DFT results

ordered Ta$_{0.1}$Nb$_{0.9}$ in P4/mmm, under biaxial strain of +2% in the (001) plane, other dimensions fixed / DFT (PBEsol) (remark: doubtful) / strain energy 15.73 meV atom⁻¹
Ru1 Ta1 in P4/mmm, under biaxial strain of +1% in the (100) plane, other dimensions fixed / MACE-MPA-0 (machine-learned potential) / strain energy 4.696 meV atom⁻¹ / average in-plane stress (tensile positive) 4.631 GPa
P1 Se5 Zr4 in C2/m, under biaxial strain of +2.4% in the (001) plane, other dimensions fixed / r2SCAN meta-GGA / strain energy 14.38 meV atom⁻¹ / average in-plane stress (tensile positive) 3.874 GPa
Ag6Ge2O7 in P21, -1% uniaxial strain along [001] / PET-OMAD-S (machine-learned potential) / strain energy 0.079 meV atom⁻¹ / uniaxial stress σ (positive in tension) -0.245 GPa
Al2 Ga3 P4 Sb1 in R3m, (11-20) in-plane biaxial strain of -0.75% / DFT (PBEsol) / strain energy 1.071 meV atom⁻¹ / average in-plane stress (tensile positive) -1.075 GPa
Bi2 In5 P2 Sb1 in C2, (001) in-plane biaxial strain of +0.75% / r2SCAN meta-GGA / strain energy 0.834 meV atom⁻¹ / average in-plane stress (tensile positive) 0.516 GPa
Br7 S1 Ta3 in Cm, under uniaxial strain of +3% in the [010] direction / SevenNet-l3i5+D3(BJ) (machine-learned potential) / strain energy 5.226 meV atom⁻¹ / uniaxial stress σ (positive in tension) 2.204 GPa
Co4 Ga1 Ni3 in I4/mmm, (001) in-plane biaxial strain of +1% / PET-OMat-S (machine-learned potential) / strain energy 1.606 meV atom⁻¹ / average in-plane stress (tensile positive) 2.243 GPa
Al8 W1 in I4/mmm, (001) in-plane biaxial strain of +1% / PET-OMat-S (machine-learned potential) / strain energy 1.492 meV atom⁻¹ / average in-plane stress (tensile positive) 1.473 GPa
wolframite-type magnesium tungstate, under uniaxial strain of -1% in the [010] direction / PET-OMAD-S+D3(BJ) (machine-learned potential) / strain energy 0.530 meV atom⁻¹ / uniaxial stress σ (positive in tension) -1.631 GPa
LaMnIn5 in P4/mmm, -0.5% biaxial strain in the (100) plane / PET-OMat-S (machine-learned potential) / strain energy 0.434 meV atom⁻¹ / average in-plane stress (tensile positive) -0.554 GPa
F4 O2 Rb2 Te1 in I4/m, under uniaxial strain of -1.5% in the [100] direction / SevenNet-0 (machine-learned potential) / strain energy 0.192 meV atom⁻¹ / uniaxial stress σ (positive in tension) -0.186 GPa
Be3 Pb3 S2 Se4 in Cm, under uniaxial strain of -0.75% in the [010] direction / PET-OMAD-S (machine-learned potential) / strain energy 0.288 meV atom⁻¹ / uniaxial stress σ (positive in tension) -0.487 GPa
Hf1 Ni4 S4 in I-42m, under biaxial strain of +1% in the (110) plane, other dimensions fixed / PET-MAD-S 1.6 (machine-learned potential) / strain energy 2.459 meV atom⁻¹ / average in-plane stress (tensile positive) 2.378 GPa
Ga3AlAs3Sb in R3m, +2.4% biaxial strain in the (0001) plane / DFT (PBEsol) / strain energy 11.52 meV atom⁻¹ / average in-plane stress (tensile positive) 3.114 GPa
Ga1 In2 N7 Sc4 in I4mm, under uniaxial strain of +1.6% in the [001] direction / DFT (PBEsol) / strain energy 2.157 meV atom⁻¹ / uniaxial stress σ (positive in tension) 3.852 GPa